| compound | system | functional | remark | segregation energy from a substitutional site in bulk Cu (negative if bound) (most stable site) [eV] |
|---|---|---|---|---|
| Co at the Σ11 (332)[11̄0] symmetric tilt grain boundary of fcc Cu | 1.20 nm² per solute atom | DFT (PBEsol) | the same calculation in r2SCAN missed its lab check | 0.01 |